crystal; symmetry; case; functional; remark; result
Sn6Ge5Si5; P3m1, no. 156; Sb_Ge (site 3 of 5), 1 in 15; r2SCAN+D3(BJ)-ATM; -; energy of substitution 0.65 eV
Zn4AgCa2Ge3; P-4m2, no. 115; -; LDA; -; density of electronic states g(E) within roughly 0.4 eV on either side of the Fermi level 0.258 states/eV per atom
PdKRb2F6; I4/m, no. 87; neutral Va_F (2-fold site), 30-atom cell, from the pure elements; HSE06; doubtful: it includes the strain energy of another functional's geometry; formation enthalpy 1.95 eV
Sr4N2BrI; R-3m; C substituting for N, 1 in 8; HSEsol; doubtful; calculated largest gap near E_F 1.289 eV